crystal & case & method & remark & log10(net TOF / s⁻¹) at 150 °C, without competing reactions & log10(net TOF / s⁻¹) at 250 °C, without competing reactions & log10(net TOF / s⁻¹) at 350 °C, without competing reactions \\
\hline
amorphous HfO$_{2}$ film surface with an areal OH density of 6.7/nm² & reaction [C4H9S]* + HfCp(OMe)3 → OMe* + [C4H9S]Hf(C5H5)(OMe)2 (HfCp(OMe)3 = (cyclopentadienyl)trimethoxohafnium) at a full inhibitor layer of butanethiol (bound by BuSH + OH* → C4H9S* + H2O; 3.3 per nm²), less one molecule per cell,, A = 1.19 nm², P = 10 Pa & transition-state theory on optB88-vdW//r2SCAN+rVV10 & not checked against measurements; no saddle was found; one patch of a glass that a learned potential made; the products lie above the transition state; with estimated vibrations & -13.2 & -8.7 & -6.7 \\